| compound | space group | case | method | remark | result |
|---|---|---|---|---|---|
| ZrSe5 | Cmcm, #63 | - | DFT-LDA | doubtful: it includes the strain energy of another functional's geometry | formation energy per atom -0.70 eV atom⁻¹ |
| La2PTe | R3m | neutral Te-on-P antisite, 28-atom cell, from the pure elements | HSE06 hybrid DFT | doubtful: it includes the strain energy of another functional's geometry | defect formation energy 0.17 eV |
| YLi2O6I(11-20) | R-3, #148 | 5.1 Å slab | HISS | - | calculated minimum direct energy gap 4.018 eV |
| WCaO4 | C2/c, #15 | Re atom occupying a W lattice site (Re_{W}), substituted fraction x = 1/4 | DFT (PBEsol) | - | total spin moment per cell 1 μ_B |
| MgCa2O3 | P-3m1, #164 | P atom occupying an O lattice site (P_{O}) (next to 3 Ca and 3 Mg), substituted fraction x = 1/12 | GW (G0W0@r2SCAN) | - | calculated maximum gap around the Fermi energy 2.716 eV; calculated HOMO-LUMO energy gap ΔE_HL 1.633 eV |
| Sn3ScMg2 | Cmmm, #65 | - | OFR2 | - | D(E) averaged from about 0.2 eV below to about 0.2 eV above E_F 0.457 states/eV per atom |
| Ga6YLa2 | R-3m, #166 | - | HSE06 hybrid DFT | - | D(E) averaged from about 0.4 eV below to about 0.4 eV above E_F 0.384 states/eV per atom; shear modulus (VRH average) 58.49 GPa; Young's modulus E in the Hill approximation 138.8 GPa; highest Gamma-point phonon wavenumber of the calculated cell 259.0 cm^-1; Poisson's ratio (Voigt–Reuss–Hill average) 0.187; longitudinal wave velocity of the polycrystalline aggregate 4.912 km/s |
| wolframite-type TaScO4 | - | K atom occupying a Sc lattice site (K_{Sc}), substituted fraction x = 1/8 | LDA+U | - | total spin moment per cell 2 μ_B; largest atomic spin magnetic moment 0.428 μ_B |
| Sn3Mg6Sr2 | P-62m, #189 | - | PET-MAD-S 1.6 (machine-learned potential) | - | formation energy per atom -0.38 eV atom⁻¹ |
| WMoGeSi3 | Cmcm | - | MACE-MPA-0 (machine-learned potential) | - | bulk modulus B 246 GPa |
| AlCuSSe(010) | Cc, #9 | 3.8 Å slab | HISS | - | electron affinity 2.89 eV |
| Mo8W2Ta(110) | C2/m, #12 | 8.3 Å slab | r2SCAN meta-GGA | - | D(E) averaged from about 0.2 eV below to about 0.2 eV above E_F 0.846 states/eV per atom |
| Sr2ZrTiO6 | I4/m | - | r2SCAN meta-GGA | - | mean atomic volume 13.0 A^3/atom |
| NiAs-type CuSn | - | Ga atom occupying a Sn lattice site (Ga_{Sn}), substituted fraction x = 1/16 | r2SCAN meta-GGA | - | ΔE_sub 0.01 eV |
| Cu4YMg | F-43m, #216 | Ni atom occupying a Cu lattice site (Ni_{Cu}), substituted fraction x = 1/16 | r2SCAN meta-GGA | - | unit-cell parameter a 7.152 Å; average distance from the dopant site to its 6 nearest neighbors 2.518 Å; relative variation of the volume per atom -0.705 % |
| In2S3 | Fddd | neutral In vacancy (site 1 of 2), 40-atom cell, S-rich | PET-OMat-S+D3(BJ) (machine-learned potential) | - | defect formation energy 3.42 eV |
| PtCoSe4 | - | Ga atom occupying a Co lattice site (Ga_{Co}) in a sheet, substituted fraction x = 1/6 | BLYP | doubtful: it includes the strain energy of another functional's geometry | ΔE_sub -0.56 eV |
| Zr3HfN4 | C2/m, #12 | - | r2SCAN meta-GGA | - | unit-cell parameter a 10.72 Å; cell parameter along the b axis 3.227 Å; unit cell dimension c 5.601 Å; conventional-cell β 100.0 deg |
| Au3CuZrLi | R3m, #160 | - | DFT (PBEsol) | - | mean atomic volume 17.3 A^3/atom |
| Pt3PdFe12 | Im-3m, #229 | - | DFT (PBEsol) | - | total magnetic moment per atom 2.05 μB per atom |
| AlZnAsSe | R3m, #160 | - | DFT (PBEsol) | - | θ_D from elastic constants 322.9 K |
| IrLi2Br6 | P-31m, #162 | - | LAK | - | total magnetic moment per atom 0.11 μB per atom |
| BaCaCu2Si2 | P-3m1 | Sb substituting for Si, 1 in 8 | r2SCAN meta-GGA | doubtful | D(E) averaged from about 0.4 eV below to about 0.4 eV above E_F 0.507 states/eV per atom |
| Rh2NbCa(110) | P4/mmm, #123 | 6.7 Å slab | r2SCAN+D3(BJ) | - | work function φ 3.65 eV |
| double perovskite PtCoLa2O6 | - | - | r2SCAN meta-GGA | - | mean atomic volume 12.6 A^3/atom |
| SnCu2 | P4/nmm, #129 | - | WC | doubtful | D(E) averaged from about 0.4 eV below to about 0.4 eV above E_F 0.320 states/eV per atom |
| SnNi2Nb | - | slab model of the (110) surface, around 11 angstroms thick, outermost tin swapped out for aluminum | r2SCAN meta-GGA | - | D(E) averaged from about 0.2 eV below to about 0.2 eV above E_F 0.640 states/eV per atom |
| Sn2O3 | - | 2D sheet | r2SCAN meta-GGA | - | VBM depth below vacuum 5.62 eV |
| Al4CoIr2 | R-3m, #166 | neutral Al vacancy (V_{Al}) (11-fold site), 28-atom cell, chemical potentials of the pure elements | PET-OMat-S (machine-learned potential) | - | defect formation energy 3.46 eV |
| TiZr3N4H4 | I4mm, #107 | - | PET-MAD-S 1.6 (machine-learned potential) | - | highest Gamma-point phonon wavenumber of the calculated cell 1117 cm^-1 |
| HgCd2Mg3S6 | Cm, #8 | neutral Mg vacancy (V_{Mg}) (site 2 of 3), 36 atoms per supercell | r2SCAN meta-GGA | - | total spin moment per cell 2 μ_B; largest atomic spin magnetic moment 0.293 μ_B |
| Bi3Te2S | P-3m1 | Sb substituting for Bi (next to 6 Te), 1 in 18 | SCAN0 | doubtful | calculated maximum gap around the Fermi energy 0.470 eV; calculated HOMO-LUMO energy gap ΔE_HL 0.470 eV |